First-principles data

CCSD(T)//ωB97X-D3(BJ) run on reaction RhH(CO)2(g) → RhH(CO)(g) + CO(g) (remark: not checked against measurements) finished: bond dissociation energy at 0 K = 1.58 eV
PBE0-D3(BJ)//ωB97X-D3(BJ) run on gas-phase dissociation SiMe3(dmp) → SiMe2(dmp) + CH3, dmp: 3-dimethylaminopropyl (remark: not checked against measurements) finished: bond dissociation energy at 0 K = 3.74 eV
CCSD(T)//ωB97X-D3(BJ) run on unimolecular decomposition of BBr2I(g) to BBrI(g) and Br(g) (remark: not checked against measurements) finished: bond dissociation energy at 0 K = 4.14 eV
ωB97M-V//ωB97X-D3(BJ) run on reaction Mn(OAc)2(g) → Mn(OAc)(g) + OAc(g) (remark: not checked against measurements) finished: bond dissociation energy at 0 K = 4.98 eV
PBE0-D3(BJ)//ωB97X-D3(BJ) run on reaction B(OH)2(g) → B(OH)(g) + OH(g) (remark: not checked against measurements) finished: bond dissociation energy at 0 K = 4.38 eV
ωB97M-V//ωB97X-D3(BJ) run on the gas-phase dissociation SiMe2Br2 → SiMeBr2 + CH3 (remark: not checked against measurements) finished: bond dissociation energy at 0 K = 3.97 eV
r2SCAN-D4//ωB97X-D3(BJ) run on (InH3)2(g) → 2 InH3(g) (remark: not checked against measurements) finished: bond dissociation energy at 0 K = 1.03 eV
PBE0-D3(BJ)//ωB97X-D3(BJ) run on the gas-phase dissociation ZnCl(NH2) → Zn(NH2) + Cl (remark: not checked against measurements) finished: bond dissociation energy at 0 K = 4.53 eV
B2GP-PLYP-D3(BJ)//ωB97X-D3(BJ) run on reaction SiCl(NH2)3(g) → SiCl(NH2)2(g) + NH2(g) (remark: not checked against measurements) finished: bond dissociation energy at 0 K = 4.71 eV
ωB97M-V//ωB97X-D3(BJ) run on unimolecular decomposition of SiH2Br(g) to SiH2(g) and Br(g) (remark: not checked against measurements) finished: bond dissociation energy at 0 K = 2.84 eV
B2GP-PLYP-D3(BJ)//ωB97X-D3(BJ) run on gas-phase dissociation MoCl(NMe2) → MoCl + NMe2 (remark: not checked against measurements) finished: bond dissociation energy at 0 K = 3.15 eV
PBE0-D3(BJ)//ωB97X-D3(BJ) run on gas-phase dissociation RhCp(PF3) → Rh(PF3) + Cp (remark: not checked against measurements; a ground state's spin is unsure) finished: bond dissociation energy at 0 K = 2.84 eV
ωB97M-V//ωB97X-D3(BJ) run on unimolecular decomposition of VS2(g) to VS(g) and S(g) (remark: not checked against measurements; unsure, as CCSD(T) disagrees) finished: bond dissociation energy at 0 K = 3.81 eV
B2GP-PLYP-D3(BJ)//ωB97X-D3(BJ) run on the gas-phase dissociation RuFCl → RuCl + F (remark: not checked against measurements) finished: bond dissociation energy at 0 K = 4.83 eV
ωB97M-V//ωB97X-D3(BJ) run on unimolecular decomposition of InH2(NH3)(g) to InH(NH3)(g) and H(g) (remark: not checked against measurements) finished: bond dissociation energy at 0 K = 1.67 eV
B2GP-PLYP-D3(BJ)//ωB97X-D3(BJ) run on unimolecular decomposition of SiBr2(g) to SiBr(g) and Br(g) (remark: not checked against measurements) finished: bond dissociation energy at 0 K = 3.65 eV